{"compound": "AuGaSe2", "space_group": "R3m", "method": "MACE-MPA-0 (machine-learned potential)", "remark": "without LO-TO splitting", "highest zone-center phonon [cm-1]": 218}
{"compound": "ordered In0.75Ga0.25Te", "space_group": "P3m1, trigonal", "method": "PBE+D3", "remark": "doubtful: it includes the strain energy of another functional's geometry", "formation energy [eV/atom]": -0.34}
{"compound": "Ru4PtNi3", "space_group": "P4/mmm, tetragonal", "method": "PET-OMat-S (machine-learned potential)", "volume [Å³/atom]": 12.9}
{"compound": "GaAlPSb", "space_group": "Pmm2, orthorhombic", "method": "PBEsol", "bulk modulus [GPa]": 66}
{"compound": "Sr2ZrRuO6", "space_group": "P4/mmm, tetragonal", "method": "PBE", "density of states within about 0.2 eV of the Fermi level [states/eV per atom]": 0.247, "spin polarisation near the Fermi level [%]": -62.11, "largest spin moment on one atom [μB]": 1.495}
{"compound": "monoclinic aluminium niobate", "space_group": "C2/m, monoclinic", "system": "-1.2% uniaxial deformation along [100]", "method": "LAK", "calculated band gap [eV]": 4.17}
{"compound": "3R-niobium disulphide", "method": "PBE", "remark": "doubtful: it includes the strain energy of another functional's geometry", "formation energy [eV/atom]": -0.99, "measured": "NbS2 (phase not stated): formation enthalpy = -1.23 eV/atom (298.15 K)"}
{"compound": "ZnGe2HfO5", "space_group": "P3m1, trigonal", "method": "r2SCAN+rVV10", "shear modulus (Hill average) [GPa]": 18.02, "Young's modulus (Hill average) [GPa]": 48.78, "elastic constant C11 [GPa]": 206.3, "elastic constant C12 [GPa]": 115.8, "elastic constant C13 [GPa]": 16.89}
{"compound": "TaNb5N6", "space_group": "P-6m2, hexagonal", "method": "SevenNet-0 (machine-learned potential)", "remark": "without LO-TO splitting", "highest zone-center phonon [cm-1]": 557}
{"compound": "Zr2SnPtS8", "space_group": "C2/m, monoclinic", "system": "(100) biaxial strain, ε∥ = +2.4%, ε⊥ = 0", "method": "GFN1-xTB (tight binding)", "hole mass (harmonic mean over directions) [m_e]": 0.961, "energy relative to the unstrained cell [meV/atom]": 6.276, "mean in-plane stress, positive in tension [GPa]": 2.000}
{"compound": "ordered Ge0.5Sn0.5N", "space_group": "R-3m, rhombohedral", "method": "PBE", "bulk modulus [GPa]": 140}
{"compound": "Cs2MnS2", "space_group": "Ibam", "system": "-1% uniaxial strain along [001]", "method": "PBE", "calculated band gap [eV]": 1.23}
{"compound": "alpha-lead difluoride", "method": "PBEsol", "lowest optical phonon at the zone centre (negative if imaginary) [cm⁻¹]": 22.79, "mean electronic relative permittivity": 3.702, "long-wavelength refractive index (mean over directions)": 1.924, "measured": "refractive index = 1.83 (orthorhombic, powder, average index); PbF2 (fluorite, Fm-3m): electronic permittivity = 2.9 (approximate value)"}
{"compound": "InGa4AlN6", "space_group": "Cm", "system": "+2% biaxial strain in the (010) plane", "method": "PBE", "volume [Å³/atom]": 12.8}
{"compound": "Ge2VSbS5", "space_group": "P3m1, trigonal", "method": "r²SCAN", "calculated band gap [eV]": 0.00}
{"compound": "ordered W0.5Mo0.5S2", "space_group": "C2/m, monoclinic", "method": "GFN1-xTB (tight binding)", "electron effective mass [m_e]": 0.78}